Calculated properties

- AlN(0001), with NH2 on three in four of the top Al atoms and NH3 on the rest, surface Al atom (bonded to 3 N, and to O of the adsorbate; 1.9 Å below the adsorbate-free surface's top heavy atom) beside reacted CO2 (turned into CH2NO2 (with NH2 from the slab, on Al)), coverage 1.00 per nm²: r2SCAN on r2SCAN+rVV10 geometries (remark: the slab has an unscreened polarization field; other products may be lower) Bader charge of Al (ground state) 2.43 e, Bader charge of Al (with the core hole, counting its charge) 2.77 e
- Aurivillius-phase strontium bismuth tantalate (Cmc21, orthorhombic), O-site Se, at the 8b Wyckoff position with 1 Ta nearest neighbours, average distance 1.89 Å: r²SCAN Bader charge of the Se atom (defect charge +6) 1.96 e, Bader charge of the Se atom (defect charge 0) -0.96 e
- bare Pt(111), ordered monolayer of the phosphonic acid C11H26NO3P (R-PO(OH)2 → RPO3H* + ½ H2, R = 11-aminoundecyl): rev-vdW-DF2 (remark: not checked against measurements; a small difference, which magnifies errors) reaction energy per added molecule (on going from 3.75 to 4.28 per nm², negative if favourable) -1.3 eV
- hexagonal Hf (hafnium) (P63/mmc, hexagonal), Sn diffusion by exchange with a vacancy, occupying the Hf lattice site, associated with a missing Hf atom: optB86b-vdW on r2SCAN geometries (remark: the same calculation in r2SCAN missed its lab check on differences between solutes) activation energy of diffusion with equilibrium vacancies 3.13 eV, activation energy of diffusion at a fixed vacancy concentration 0.81 eV
- reaction Cu(hfac)(vtms)* → Cu(hfac)* + vtms* on Cu(111), hfac: hexafluoroacetylacetonate, vtms: vinyltrimethylsilane, SiC5H12: harmonic transition-state theory on RPBE//rev-vdW-DF2 (remark: only an estimate, as no saddle converged; the reactant is unbound in this method, so this means little) log10 of the forward rate constant in s⁻¹ (200 °C) -1.8, log10 of the forward rate constant in s⁻¹ (300 °C) 0.7, log10 of the forward rate constant in s⁻¹ (400 °C) 2.5
- dissociation of adsorbed C2H6 into adsorbed C2H5 and H on Si/Ti-terminated C54 TiSi2(131) (a < b < c setting): harmonic transition-state theory on optB88-vdW//rev-vdW-DF2 (remark: the same calculation in rev-vdW-DF2 missed its lab check on barriers; the barrier may be too low, as DFT didn't follow the whole path) log10 of the forward rate constant in s⁻¹ (200 °C) 3.4, log10 of the forward rate constant in s⁻¹ (300 °C) 4.8, log10 of the forward rate constant in s⁻¹ (400 °C) 5.8, log10 of the backward rate constant in s⁻¹ (300 °C, per site at unit coverages) 7.8, log10 of the reaction probability per collision from the gas (300 °C) -5.1
- non-crystalline In-Zn oxide of metal composition In:Zn = 1:1, O atom (bonded to 3 In and 1 Zn; 3.26 Å from the defect) at an O vacancy holding one H (charge -1; as H on metal; the missing O was bonded to 1 In and 2 Zn; nearest metals Zn at 1.8 Å, In at 2.4 Å, Zn at 2.4 Å, In at 3.4 Å and Zn at 3.7 Å): LAK on r2SCAN geometries (remark: such values missed their lab check; a learned potential made the glass; it may ionize in a larger cell; metals trap two of the electrons, and in HSE06 such forms are almost never as stable as charge +1; the sign means little, as η is near 1) quadrupole coupling C_Q of ¹⁷O 2.48 MHz
- 4H-SiC (P63mc), Mg on Si's site next to Ti on Si's site, 4H polytype, charge -1, C1 symmetry, local vibrational mode: the 3rd highest of 4, mostly of atoms other than the defect's Mg, in a phonon gap: r²SCAN share of the mode's kinetic energy (on a C 2.06 Å from the defect's Mg) 0.59, share of the mode's kinetic energy (on the defect's Mg) 0.08, share of the mode's kinetic energy (on a nearby Ti) 0.07
- Si dangling bond (two Si and one O back bonds) near the interface of Al-doped HfO2/SiO2/Si(001), 0.4 Å into the Si from interface 4, the lower (001) face of Si against SiO2, total charge 0, reaction: Si• + H2 → Si-H + H: HSE (remark: one path at one site in one model; the released atom ends up bonded, not free; an end point may not be fully relaxed; the path dips below its start; the reactants have a lower arrangement; this method missed its lab check) forward barrier 0.77 eV, reaction energy (final less initial state) -0.17 eV
- O-vacancy hopping along the (-101) twin boundary in monoclinic HfO2, q = 0 e: HSE (remark: the same calculation in r2SCAN missed its lab check; not relaxed in its magnetic state) migration barrier (along [010]) 2.24 eV, migration barrier in the easiest direction minus the bulk's -0.11 eV, migration barrier in the easiest direction minus the bulk's, plus the segregation energy -0.27 eV
- a free-standing (001) film of 10 cation layers cut from rutile (P42/mnm) TiO2, 2×2 cell, with 2 × (3 O replaced by 2 N) on each face per 84 Å² cell: one-shot HSE06 on r2SCAN+rVV10 orbitals and geometries (remark: not checked against measurements) surface energy (mean of both faces, relative to the crystal and free NH3 and H2O at 0 K) 3.00 J/m², energy change from the bare film (per 3 O replaced by 2 N, taking up NH3 and giving off H2O, negative if favorable) 4.428 eV, change in ionisation energy from the bare film (from the bulk band edge, mean of both faces) 0.15 eV
- bare W(110) substrate, ordered monolayer of the phosphonic acid C6H7O3P (R-PO(OH)2 → RPO3H* + ½ H2, R = phenyl), packing density 4.04 molecules/nm², 2 per supercell: BEEF-vdW on rev-vdW-DF2 geometries (remark: not checked against measurements; a ring has leant over, and binds through its carbons; a proton has passed between the heads, so the equation gives their average form) reaction energy per molecule (from the uncoated surface and the gas, negative if favourable) -2.19 eV
- non-crystalline In-Ga oxide of metal composition In:Ga = 1:1, O atom (bonded to 1 In and 2 Ga; 2.48 Å from the defect) at an O vacancy holding one H (charge -1; as H on metal; the missing O was bonded to 2 In and 1 Ga; nearest metals Ga at 1.5 Å, In at 1.8 Å, In at 2.3 Å, Ga at 3.0 Å and Ga at 3.3 Å): r²SCAN (remark: such values missed their lab check; a learned potential made the glass; it may ionize in a larger cell; metals trap two of the electrons, and in HSE06 such forms are almost never as stable as charge +1) quadrupole coupling C_Q of ¹⁷O 3.93 MHz, field-gradient asymmetry η 0.42
- ordered Hf0.5Zr0.5O2 (Cmmm, orthorhombic), Hf-site Pd: HSE (remark: this charge state isn't settled) distance from the Pd atom to its nearest neighbour, O (charge +2) 1.95 Å, displacement of the Pd atom from the lattice site (charge +2) 0.17 Å, distance from the Pd atom to its nearest neighbour, O (charge +1) 1.97 Å, displacement of the Pd atom from the lattice site (charge +1) 0.03 Å
- amorphous In-Ga-Zn oxide (In:Ga:Zn = 1:4:1), H atom (neighbours Zn at 1.67 Å (which has 4 O), In at 1.82 Å (5 O); nearest O at 2.44 and 2.55 Å) at interstitial H (charge -1; as H on metal; nearest metals Zn at 1.7 Å, In at 1.8 Å, Ga at 2.8 Å, Ga at 2.9 Å and Ga at 3.4 Å): r²SCAN (remark: such values missed their lab check, which had only other elements; a learned potential made the glass; usually not the lowest form at this charge) quadrupole coupling C_Q of ²H 0.077 MHz, field-gradient asymmetry η 0.17
- trigonal intermetallic Pd2Al3 (P-3m1, trigonal), freestanding 3-nm-thick (10-10)-oriented thin film, 25 atomic planes, both outermost planes Al, [0001] transport at 300 K: PBEsol + non-self-consistent spin-orbit coupling on rescaled r2SCAN geometries (remark: not checked against measurements) ballistic conductance per width 13.1 G₀/nm, ballistic conductance per cross-sectional area 0.340 ×10¹⁵ S/m², ratio to the bulk's ballistic conductance per area 0.756, ratio to the bulk's conductivity (at the same constant relaxation time) 0.708